Q: What does SCAN give for TiGeO4 [P-4m2, no. 115] (remark: doubtful)?
A: The harmonic average of the effective mass of holes over crystal directions is 1.163 mₑ.

Q: What does GGA-PBEsol give for cadmium aluminate [P21/m, no. 11] (remark: doubtful)?
A: The harmonic average of the effective mass of holes over crystal directions is 0.902 mₑ.

Q: What does r2SCAN meta-GGA give for Pb4SnSe3Te2 [R3m] (remark: doubtful)?
A: The harmonic average of the effective mass of holes over crystal directions is 0.114 mₑ.

Task: estimate the r2SCAN+D3(BJ) result for C10H12N2Se4 [P-1] (remark: doubtful).
Answer: harmonic average of the effective mass of holes over crystal directions 2.294 mₑ

Task: estimate the r2SCAN meta-GGA result for NaAuSe [Cmme].
Answer: harmonic average of the effective mass of holes over crystal directions 0.922 mₑ, Hill-averaged shear modulus GH 6.50 GPa, Young's modulus (Voigt–Reuss–Hill average) 17.98 GPa, polycrystalline Poisson's ratio ν (Hill average) 0.384 and longitudinal wave speed cL in a polycrystal 2.344 km s⁻¹

Q: What does PBEsol+SOC give for Li2MnSiSe4 [I-42m, no. 121] (under biaxial strain of +2.25% in the (001) plane) (remark: doubtful)?
A: The harmonic average of the effective mass of holes over crystal directions is 0.645 mₑ.

Q: What does MGGAC give for selenium dioxide [P212121, no. 19] (shear strain of +1.2% between the [100] and [001] directions)?
A: The harmonic average of the effective mass of holes over crystal directions is 5.942 mₑ.

Q: What does AM05 give for LaCuO2 [P63/mmc, no. 194] (remark: doubtful)?
A: The harmonic average of the effective mass of holes over crystal directions is 1.943 mₑ.

Task: estimate the r2SCAN+rVV10 result for GeAs4S7 [P-3m1, no. 164].
Answer: harmonic average of the effective mass of holes over crystal directions 0.496 mₑ

Task: estimate the LAK result for gamma-lead tetragermanate (remark: doubtful).
Answer: harmonic average of the effective mass of holes over crystal directions 3.018 mₑ

Q: What does GGA-PBEsol give for Cs2Na2HfS4 [C222, no. 21]?
A: The harmonic average of the effective mass of holes over crystal directions is 1.712 mₑ.

Task: estimate the r2SCAN meta-GGA result for MgBeZn2O4 [I-42m, no. 121].
Answer: harmonic average of the effective mass of holes over crystal directions 0.927 mₑ